DFT results

LaCo12B6 (R-3m) by PBEsol -> calculated electronic band gap 0.0 eV
cubic Fe3MnN4 (P-43m, no. 215) by r²SCAN -> reflectance (589 nm) 63.57 %, RI at 193 nm 1.328